DFT results

reduced-density amorphous InGaZnO₄ (ρ = 5.53 g cm⁻³), In atom (neighbours O at 2.04, 2.07, 2.15 and 2.16 Å; nearest metal Ga at 3.10 Å; 2.19 Å from the defect) at an O vacancy (charge +1; the missing O was bonded to 2 In and 1 Ga; nearest metals In at 2.0 Å, In at 2.2 Å, Ga at 2.8 Å, Zn at 3.8 Å and Zn at 4.0 Å)
functional: LAK on r²SCAN geometries
remark: not checked against measurements; a learned potential made the glass; the isotropic part lacks core polarization; this form is never the stable one in HSE06
isotropic ¹¹⁵In hyperfine coupling: 560 MHz
principal ¹¹⁵In hyperfine value (smallest in size): 519 MHz
principal ¹¹⁵In hyperfine value (middle in size): 526 MHz
principal ¹¹⁵In hyperfine value (largest in size): 635 MHz